First-principles data

formula, symmetry, case, theory, remark, E_form (E_F at midgap) [eV], preferred defect charge q with the electron chemical potential at mid-gap [e]
cubic yttria, No. 206, "Se_O, chemical potentials referenced to the elemental phases", r2SCAN with HSE06 band edges, not checked against measurements, 5.08, 0.00